[PBEsol] wurtzite AlN with 33.3% In on the cation sublattice, (0001) epitaxial film, -1% biaxial strain, alloy modeled by one Al32In16N48 SQS (remark: the same calculation in HSE06 missed its lab check): computed band-gap energy (counting any defect levels) = 1.98 eV